| formula | symmetry | functional | result |
|---|---|---|---|
| cerium iridium boride CeIr$_{2}$B$_{2}$ | Fddd, #70 | r2SCAN meta-GGA | site-resolved magnetic moment (Ce) 0.96 μB |
| intermetallic Co$_{6}$Ni$_{5}$Ir | Cmmm, #65 | r2SCAN meta-GGA | site-resolved magnetic moment (Ir) 0.74 μB |
| rubidium sodium europium fluoride Rb$_{2}$NaEuF$_{6}$ | I4/m, #87 | r2SCAN meta-GGA | site-resolved magnetic moment (Eu) 5.86 μB |
| Eu$_{3}$SbBr$_{3}$ | Pm$\bar{3}$m, #221 | r²SCAN+rVV10 | site-resolved magnetic moment (Eu) 6.89 μB; site-resolved magnetic moment (Sb) -0.10 μB |
| Fe3Ga | I4/mmm | r2SCAN meta-GGA | site-resolved magnetic moment (Ga) -0.11 μB |
| intermetallic MnCoNi$_{2}$ | P4/mmm, #123 | r2SCAN meta-GGA | site-resolved magnetic moment (Mn) 3.54 μB; site-resolved magnetic moment (Co) 2.02 μB; site-resolved magnetic moment (Ni) 0.77 μB |
| strontium cobalt iron oxide Sr$_{8}$CoFe$_{7}$O$_{24}$ | Pm$\bar{3}$m, #221 | r²SCAN+U | site-resolved magnetic moment (Co) 2.69 μB |
| intermetallic YNi$_{4}$Cu | P$\bar{6}$m2, #187 | r2SCAN meta-GGA | site-resolved magnetic moment (Y) -0.05 μB |
| La7NBr12 | R-3 | r²SCAN+rVV10 | site-resolved magnetic moment (N) -0.08 μB |
| Ag(BF$_{4}$)$_{3}$ | R3c, #161 | r2SCAN meta-GGA | site-resolved magnetic moment (Ag) 0.90 μB |
| NiInO3 | Pnma | r²SCAN+U | site-resolved magnetic moment (Ni) 1.16 μB |
| cobalt platinum sulfide Co$_{5}$PtS$_{8}$ | F$\bar{4}$3m, #216 | r2SCAN meta-GGA | site-resolved magnetic moment (Pt) -0.18 μB |
| ordered Ba$_{0.5}$Sr$_{3.5}$CoFe$_{3}$O$_{12}$ | Amm2, #38 | r²SCAN+U | site-resolved magnetic moment (Co) 2.78 μB |
| Na2MnInS4 | P2/m | r2SCAN meta-GGA | site-resolved magnetic moment (Mn) 3.87 μB |
| copper gallium chloride CuGa$_{2}$Cl$_{8}$ | P2$_{1}$/c, #14 | r²SCAN+rVV10 | site-resolved magnetic moment (Cu) 0.58 μB |
| C$_{18}$H$_{12}$N$_{2}$NiS$_{2}$ | P2$_{1}$/c, #14 | r²SCAN+rVV10 | site-resolved magnetic moment (N) 0.03 μB; site-resolved magnetic moment (Ni) 1.43 μB; site-resolved magnetic moment (S) 0.07 μB |
| potassium bismuth plutonium selenide K$_{4}$BiPu$_{3}$Se$_{8}$ | R$\bar{3}$m, #166 | r²SCAN+rVV10 | site-resolved magnetic moment (Pu) 4.85 μB |
| Ag3PuCl8 | C2/m | r²SCAN+rVV10 | site-resolved magnetic moment (Pu) 3.90 μB |
| YHfFe10 | Pmmm | r2SCAN meta-GGA | site-resolved magnetic moment (Y) -0.35 μB; site-resolved magnetic moment (Hf) -0.53 μB |
| TlMoH2Br8 | P-1 | r²SCAN+U+rVV10 | site-resolved magnetic moment (Tl) -0.21 μB; site-resolved magnetic moment (Mo) 1.55 μB |
| C$_{10}$H$_{14}$MnO$_{12}$ | C2/c, #15 | r²SCAN+U+rVV10 | site-resolved magnetic moment (Mn) 4.27 μB |
| radium americium tantalum oxide Ra$_{2}$AmTaO$_{6}$ | I4/m, #87 | r2SCAN meta-GGA | site-resolved magnetic moment (Am) 5.37 μB |
| CuNiPtS4 | Imma | r2SCAN meta-GGA | site-resolved magnetic moment (Cu) -0.03 μB; site-resolved magnetic moment (Ni) 0.90 μB |
| intermetallic FePd$_{14}$Al | P4/mmm, #123 | r2SCAN meta-GGA | site-resolved magnetic moment (Fe) 3.59 μB |